First-principles data

DFT-r2SCAN gives monoclinic LiNaO$_{3}$Ru [C2/m] a m*$_{DOS}$ (electrons) of 20 m_0, an effective density of states at the conduction band edge at 300 K of 2.3e+21 cm^-3, an energy distance to the next-lowest conduction band with the same spin orientation of 0.00 eV, a m$_{h}$ of 15 m_0, a valence band DOS mass of 14 m_0 and a valence-band effective DOS at 300 K of 1.4e+21 cm^-3.
DFT-r2SCAN predicts that tetragonal Fe$_{3}$V$_{5}$ [P4/mmm] has an average Bader volume of V of 11.5 Å3 and an average Bader volume of Fe of 14.9 Å3.
r2SCAN+rVV10 predicts that monoclinic IrLa$_{4}$Se$_{2}$Te [P2/m] has a bulk modulus B of 65 GPa.
r2SCAN+rVV10 gives monoclinic Y-Co-Bi compound Y<sub>3</sub>CoBi [P2<sub>1</sub>/m] a Drude plasma energy ħΩ_p of 2.20 eV, an rms electron group velocity at E$_{F}$ of 2.56 ×10⁵ m/s, a ρ$_{0λ}$ product of 28.6 ×10⁻¹⁶ Ω m², a lowest plasma frequency ω$_{p}$ of 1.44 eV, a maximum Drude plasma frequency of 3.10 eV and a best-axis ρλ of 14.7 ×10⁻¹⁶ Ω m².